DFT results

When the reaction O-H* + SiH3(NSi2H6) → O-SiH3* + disilazane on amorphous SiO2 film surface with an areal OH density of 4.1/nm² (1.45 nm² supercell, gas pressure 10 Pa) is calculated with transition-state theory on rev-vdW-DF2//r²SCAN+rVV10 (remark: this method missed its lab check on sticking probabilities; one patch of a glass that a learned potential made; the slab has a lower form), the log10 of the net rate per site in s⁻¹, ignoring competing reactions (150 °C) is -0.4, the log10 of the net rate per site in s⁻¹, ignoring competing reactions (250 °C) is -0.8, the log10 of the net rate per site in s⁻¹, ignoring competing reactions (350 °C) is -1.0 and the log10 of the net rate per site in s⁻¹, ignoring competing reactions (450 °C) is -1.1.